We ran DFT (r2SCAN) on Hf₅ZrN₆(100) surface in C2/m, #12 (9.7 Å thick layer) (remark: doubtful: it includes the strain energy of another functional's geometry) and found that its surface energy σ is 2.94 J/m^2.
We ran DFT (r2SCAN) on a sheet of SnBiSbTe4 in R3m (2 layers) (remark: doubtful) and found that its VBM depth below vacuum is 4.93 eV.
When Cu₂InAlO₄(112̄0) surface in R3̄m, #166 (7.7 Å thick layer) is calculated with DFT (PBEsol), the mean nearest-neighbour distance is 1.872 Å, the film thickness (nucleus to nucleus) is 6.594 Å and the minimum atomic pair distance r_min is 1.799 Å.
When a (100) film of Pt₂GeSi (thickness: approx. 7 Å, indexing: ordered cell, substitution: Ti for outermost Ge) is calculated with r²SCAN+SOC, the mean density of states in a window of roughly ±0.2 eV centred on EF is 0.378 states/eV per atom.
When Mg₃Zn₂CdTe₆ in P31m, #157 is calculated with DFT (r2SCAN), the enthalpy of formation is -0.80 eV atom⁻¹.
We ran DFT (PBEsol) on L11 NiCu(112̄0) surface in R3̄m, #166 (6.2 Å thick layer) and found that its surface energy σ is 2.36 J/m^2.
We ran DFT (PBEsol) on the (311) surface plane of strontiofluorite (strontium fluoride) (13.9 Å thick layer) (remark: doubtful: the cell's symmetry or starting geometry may have kept it from a lower structure) and found that its conduction band minimum below the vacuum level is 1.40 eV.
We ran PBE+D3(BJ) on θ-alumina(110) surface (8.6 Å thick layer) (remark: doubtful: it includes the strain energy of another functional's geometry) and found that its surface energy σ is 2.25 J/m^2. Experimentally, Al2O3 (phase not stated) has a mean surface energy of 0.905 J/m² (face).
When CuAg₅GaSn in Amm2, #38 is calculated with DFT (PBEsol), the enthalpy of formation is 0.00 eV atom⁻¹.
When the (100) surface of rutile VO2 in P42/mnm (6.9 Å film) is calculated with DFT (PBEsol), the mean density of states in a window of roughly ±0.2 eV centred on EF is 0.441 states/eV per atom, the spin polarisation in the vicinity of the Fermi level is 82.20 % and the largest local magnetic moment (spin contribution) is 1.393 μB.
When P_N in beta-gallium nitride (1/16 substitution) is calculated with DFT (PBE), the a is 4.609 Å, the average bond length at the dopant site (4 nearest neighbors) is 2.236 Å and the relative change in volume per atom is 4.003 %.
We ran r²SCAN+rVV10 on Y₂ScGaN₄ in R3m, #160 and found that its volume per atom is 12.4 Å3/atom.
We ran DFT (PBEsol) on L12-ordered AgAu₃ and found that its D_calc is 17.21 g/cm³, its mean nearest-neighbour distance is 2.878 Å, its a is 4.070 Å, its mean bond length at the Au site for 12-fold coordination is 2.878 Å and its mean bond length at the Ag site for 12-fold coordination is 2.878 Å.
When N substituting for O in Ba2CaOsO6 in Fm-3m (16.7% N) is calculated with DFT (PBEsol), the mean density of states in a window of roughly ±0.4 eV centred on EF is 0.286 states/eV per atom, the spin polarisation in the vicinity of the Fermi level is 12.77 %, the M_tot per cell is 0.457 μB and the largest local magnetic moment (spin contribution) is 0.259 μB.
We ran r²SCAN+rVV10 on SrNiO₂(001) surface in Cmcm, #63 (5.6 Å thick layer) and found that its magnetization M is 0.33 μ_B/atom.
When a sheet of HfVS₄ is calculated with PW91, the mean density of states in a window of roughly ±0.4 eV centred on EF is 0.433 states/eV per atom, the spin polarisation in the vicinity of the Fermi level is 88.57 % and the largest local magnetic moment (spin contribution) is 1.204 μB.